We ran GGA-PBEsol on CdSe (Fm-3m) (-2.4% biaxial strain in the (110) plane) and found that its DOS within ~0.2 eV of E$_{F}$ is 0.279 states/eV per atom, its mean Fermi speed is 4.333 10⁵ m/s, its energy difference ΔE with respect to the unstrained lattice is 9.618 meV/atom and its average in-plane stress (tensile positive) is -3.014 GPa.
We ran r2SCAN-L on PdMn$_{3}$B$_{2}$ (Fmm2, #42) and found that its DOS within ~0.2 eV of E$_{F}$ is 0.725 states/eV per atom, its near-E$_{F}$ spin polarization is 11.16 % and its maximum local spin moment is 3.022 μ_B.
When TiNbP2 (P-3m1) is calculated with LDA, the DOS within ~0.2 eV of E$_{F}$ is 0.830 states/eV per atom and the mean Fermi speed is 3.000 10⁵ m/s.
When TaMoRhPt (Pmmm, #47) is calculated with HSE, the DOS within ~0.2 eV of E$_{F}$ is 0.339 states/eV per atom, the mean Fermi speed is 8.076 10⁵ m/s, the polycrystalline shear modulus in the Voigt-Reuss-Hill approximation is 154.7 GPa, the E$_{VRH}$ is 393.9 GPa, the Poisson's ratio (Voigt–Reuss–Hill average) is 0.273 and the longitudinal sound speed in the polycrystalline material is 5.607 km s⁻¹.
We ran HSE on NbCu4 (I4/m) and found that its DOS within ~0.2 eV of E$_{F}$ is 0.507 states/eV per atom.
When ZrHf$_{2}$TaN$_{4}$ (P2/m, #10) is calculated with optB88-vdW, the DOS within ~0.2 eV of E$_{F}$ is 0.355 states/eV per atom.
When ordered WSi$_{0.75}$Ge$_{0.25}$ (C2/m, #12) is calculated with r²SCAN, the DOS within ~0.2 eV of E$_{F}$ is 0.539 states/eV per atom.
When IrPt$_{4}$ (I4/m, #87) is calculated with r²SCAN, the DOS within ~0.2 eV of E$_{F}$ is 1.459 states/eV per atom.
We ran vdW-DF-cx on Sc$_{2}$Sn (P6$_{3}$/mmc, #194) and found that its DOS within ~0.2 eV of E$_{F}$ is 1.506 states/eV per atom.
When Ti$_{4}$AlSn (C2/m, #12) is calculated with r2SCAN+SOC, the DOS within ~0.2 eV of E$_{F}$ is 0.621 states/eV per atom.
We ran GGA-PBEsol on Ti$_{2}$ZnGe$_{3}$ (Amm2, #38) and found that its DOS within ~0.2 eV of E$_{F}$ is 0.504 states/eV per atom, its polycrystalline shear modulus in the Voigt-Reuss-Hill approximation is 79.40 GPa, its E$_{VRH}$ is 195.8 GPa, its Poisson's ratio (Voigt–Reuss–Hill average) is 0.233, its longitudinal sound speed in the polycrystalline material is 5.773 km s⁻¹ and its polycrystalline shear wave velocity is 3.407 km s⁻¹.
When SrLaCu2P2 (P-3m1) is calculated with SOGGA, the DOS within ~0.2 eV of E$_{F}$ is 0.362 states/eV per atom.
We ran GGA-PBEsol on Pt$_{5}$InP (P4/mmm, #123) (using the Pt$_{5}$AlP cell parameters) and found that its DOS within ~0.2 eV of E$_{F}$ is 0.161 states/eV per atom.
When MnRh (Pm-3m) (+2.4% biaxial strain in the (110) plane) is calculated with PBEsol+SOC, the DOS within ~0.2 eV of E$_{F}$ is 0.843 states/eV per atom, the maximum local spin moment is 3.487 μ_B and the largest magnitude of the atomic orbital moment μ$_{L}$ is 0.026 μ_B. In the lab, unstrained MnRh (tetragonal CuAu (L1_0) type, P4/mmm) shows an ordered moment of 2.3 μB (for Mn, 77 K, neutron diffraction).
When ScPtZn2 (Fm-3m) is calculated with GGA-PBEsol, the DOS within ~0.2 eV of E$_{F}$ is 0.345 states/eV per atom, the mean Fermi speed is 6.611 10⁵ m/s, the orientationally averaged unscreened plasma frequency is 5.270 eV and the direction-averaged resistivity scaling figure of merit (ρ$_{0λ}$) is 12.33 10⁻¹⁶ Ω m².
When LaRhPt (Imma, #74) is calculated with optB88-vdW, the DOS within ~0.2 eV of E$_{F}$ is 0.693 states/eV per atom.